low-density a-InGaZnO4 model with ρ = 4.75 g·cm⁻³, O atom (bonded to 1 In and 2 Ga; 3.47 Å from the defect) at interstitial H (charge -1; as a hydroxyl; nearest metals Ga at 2.3 Å, Zn at 2.5 Å, Ga at 2.7 Å, Ga at 2.8 Å and Zn at 3.0 Å) / DFT (r2SCAN) (remark: such values missed their lab check; a learned potential made the glass; it may ionize in a larger cell; metals trap two of the electrons, and in HSE06 such forms are almost never as stable as charge +1; includes a lasting rearrangement of the glass) / C_Q(¹⁷O): 5.31 MHz / asymmetry parameter of the nuclear quadrupole interaction: 0.41